Computed values

crystal; symmetry; theory; number of electrons in occupied 5d states per La atom; normalized first moment of the occupied La 5d projected density of states about E_F [eV]; number of electrons in occupied 4f states per La atom; normalized first moment of the occupied La 4f projected density of states about E_F [eV]; number of electrons in occupied 4d states per Y atom; normalized first moment of the occupied Y 4d projected density of states about E_F [eV]
LaYPtCu; Amm2; DFT-r2SCAN; 2.3; -2.32; 0.2; -2.10; 1.9; -2.19